{"compound": "wurtzite BeO", "system": "nitrogen interstitial defect, charge -1, no free-carrier scattering, averaged over directions", "method": "HSE06 (partly with r2SCAN force constants) + T-matrix and Boltzmann transport", "remark": "the same calculation in r2SCAN missed its lab check on dopants that give free carriers; the defect's scattering is probably a little low", "defect density threshold for 10% suppression of κph at T = 300 K [per cm³]": 6.2e+18, "defect density threshold for 50% suppression of κph at T = 300 K [per cm³]": 7e+19}
{"compound": "cubic BP", "system": "cobalt interstitial defect, charge +1, 2 unpaired electrons, no free-carrier scattering", "method": "r2SCAN + T-matrix and Boltzmann transport", "remark": "this method missed its lab check on dopants that give free carriers; leaves out scattering by the defect's spin or reorientation", "defect density threshold for 10% suppression of κph at T = 300 K [per cm³]": 2e+18, "defect density threshold for 50% suppression of κph at T = 300 K [per cm³]": 4.5e+19}